Calculated properties

Compound; Symmetry; Case; Functional; Remark; Enthalpy of formation [eV atom⁻¹]
Ti₂PSe₂; R3̄m; -; MACE-MPA-0 (machine-learned potential); doubtful: it includes the strain energy of another functional's geometry; -1.13
TiTaIrNi5; Pmm2; -; PET-OMat-S (machine-learned potential); -; -0.45
AuBiS; P1; -; PBEsol+SOC; doubtful: it includes the strain energy of another functional's geometry; 0.07
C₇H₅N; Pc; -; DFT-LDA; doubtful: it includes the strain energy of another functional's geometry; 0.18
PbCl2F; I4/mmm; -; PET-MAD-S 1.6 (machine-learned potential); -; -1.40
Pd₂AgSb; P4/mmm; -; r2SCAN meta-GGA; -; -0.25
CO₂; P4₂/mnm; -; DFT (PBEsol); -; -0.01
YC; F4̄3m; -; r2SCAN meta-GGA; -; 0.33
Ca₂Sc₃O₆; C2/m; -; HSE06 hybrid DFT; -; -3.28
In₂BPAs₂; Imm2; -; SevenNet-l3i5 (machine-learned potential); -; 0.05
Zr3CN2; P-3m1; -; r2SCAN meta-GGA; -; -1.59
La₆Bi₃PS₂; C2/m; -; r2SCAN meta-GGA; -; -1.73
Ga₂AlB₂As₅; R3m; R3m order with 10% unlike pairs; HSE06 hybrid DFT; -; -0.16
TaTi2; Fd-3m; -; DFT (PBEsol); -; 0.20
ordered W₀.₅Mo₀.₅S₀.₅Te₁.₅; P3m1; -; DFT-LDA; doubtful: it includes the strain energy of another functional's geometry; -0.36
PbZn₅S₅Se; P3m1; -; WC; -; -0.68
NaYIn₂I₆; R3; -; PET-OMat-S (machine-learned potential); -; -1.14
Ta₂MoAl₇Co; Cm; -; r2SCAN+rVV10; -; -0.24
TaW₃S₃Se₅; P3m1; -; r2SCAN+D3(BJ); -; -0.79
Sr₃Mg₂Ag₂Sb₄; P3̄m1; -; PET-MAD-S 1.6 (machine-learned potential); -; -0.91
ordered Mg₀.₂₅Cd₀.₇₅Se; C2/m; -; HSE06 hybrid DFT; -; -0.79
Sb2O2Se; Immm; -; DFT (PBEsol); -; -0.79
NbTa8; I4/mmm; -; PET-OMat-S (machine-learned potential); -; 0.00
Lu₂AsBi; P4/nmm; -; DFT-LDA; doubtful: it includes the strain energy of another functional's geometry; -0.64
Mn₂Fe₃Co₂; Cm; -; MACE-MPA-0 (machine-learned potential); -; 0.06
Cu₂CdCl₄; I4̄2m; -; HSE06 hybrid DFT; -; -0.86
Zr5MnRh4; P4/mmm; -; DFT (PBEsol); -; -0.64
Gd₄BiSbC₄; P4/mmm; -; r2SCAN meta-GGA; -; 0.21
Sr₂MgTe₃; P3̄m1; P-3m1 order with 17% unlike pairs; r2SCAN meta-GGA; -; -1.64
MgPb₄S₄Se; R3m; -; WC; doubtful: it includes the strain energy of another functional's geometry; -0.76
ordered Mg₁.₅Zn₀.₂₅Cd₀.₂₅CoSi; Cm; -; r2SCAN meta-GGA; -; -0.18
PtCd₃; I4/mmm; -; DFT (PBEsol); -; -0.21